Calculated properties

According to r²SCAN+rVV10 shifted to the HSE06 gap, Zn(AsF6)2 (space group P-1) has a refractive index extrapolated to infinite wavelength of 1.47, an optical dielectric constant of 2.18, a n at 589 nm of 1.48, a double refraction at long wavelengths of 0.003, a Δn at 589 nm of 0.003 and a ν_d of 88.
At the r²SCAN+rVV10 shifted to the HSE06 gap level, monoclinic Ca2Ag2US6 (space group C2/m) shows a refractive index extrapolated to infinite wavelength of 2.57, an optical dielectric constant of 6.63, a n at 589 nm of 3.27, a double refraction at long wavelengths of 0.239, a Δn at 589 nm of 0.765 and an energy at which direct absorption first reaches 1 per micrometre of 1.70 eV.
At the r²SCAN shifted to the HSE06 gap level, Ag2GeF6 (space group P21/c) shows a refractive index extrapolated to infinite wavelength of 1.54, an optical dielectric constant of 2.36, a n at 589 nm of 1.55, a double refraction at long wavelengths of 0.004, a Δn at 589 nm of 0.005 and a ν_d of 67.
According to r²SCAN+U shifted to the HSE06 gap, MgCrF5 (space group P21/c) has a refractive index extrapolated to infinite wavelength of 1.48, an optical dielectric constant of 2.20, a n at 589 nm of 1.49, a double refraction at long wavelengths of 0.017, a Δn at 589 nm of 0.016 and a ν_d of 66.
At the r²SCAN+rVV10 shifted to the HSE06 gap level, tetragonal CsAl(NH2)4 (space group P4/n) shows a refractive index extrapolated to infinite wavelength of 1.66, an optical dielectric constant of 2.76, a n at 589 nm of 1.68, a double refraction at long wavelengths of 0.023, a Δn at 589 nm of 0.027 and a ν_d of 44.
At the r²SCAN+rVV10 shifted to the HSE06 gap level, trigonal Cs2KBi2Br9 (space group P-3m1) shows a refractive index extrapolated to infinite wavelength of 2.06, an optical dielectric constant of 4.26, a n at 589 nm of 2.20, a double refraction at long wavelengths of 0.002, a Δn at 589 nm of 0.003 and a ν_d of 9.9.
According to r²SCAN+rVV10 shifted to the HSE06 gap, monoclinic LiH2PO2 (space group C2/m) has a refractive index extrapolated to infinite wavelength of 1.51, an optical dielectric constant of 2.27, a n at 589 nm of 1.52, a double refraction at long wavelengths of 0.065, a Δn at 589 nm of 0.067 and a ν_d of 59.
According to r²SCAN+U+rVV10 shifted to the HSE06 gap, monoclinic MnICl (space group P2_1/m) has a refractive index extrapolated to infinite wavelength of 1.99, an optical dielectric constant of 3.97, a n at 589 nm of 2.05, a double refraction at long wavelengths of 0.049, a Δn at 589 nm of 0.058 and a ν_d of 23.
At the r²SCAN+rVV10 shifted to the HSE06 gap level, Hg2SnF6 (space group P-1) shows a refractive index extrapolated to infinite wavelength of 1.81, an optical dielectric constant of 3.27, a n at 589 nm of 1.87, a double refraction at long wavelengths of 0.282, a Δn at 589 nm of 0.361 and a ν_d of 16.
At the r²SCAN+rVV10 shifted to the HSE06 gap level, rhombohedral RbK2YCl6 (space group R3) shows a refractive index extrapolated to infinite wavelength of 1.58, an optical dielectric constant of 2.50, a n at 589 nm of 1.60, a double refraction at long wavelengths of 0.005, a Δn at 589 nm of 0.005 and a ν_d of 44.
According to r²SCAN shifted to the HSE06 gap, NaSbP2S6 (space group P21/c) has a refractive index extrapolated to infinite wavelength of 2.56, an optical dielectric constant of 6.54, a n at 589 nm of 2.77, a double refraction at long wavelengths of 0.088, a Δn at 589 nm of 0.138 and a ν_d of 8.3.
According to r²SCAN shifted to the HSE06 gap, BaO2 (space group Cmce) has a refractive index extrapolated to infinite wavelength of 1.81, an optical dielectric constant of 3.27, a n at 589 nm of 1.84, a double refraction at long wavelengths of 0.120, a Δn at 589 nm of 0.126 and a ν_d of 39. In the lab, BaO2 (I4/mmm) shows a refractive index of 1.775 (at 589 nm, middle principal value).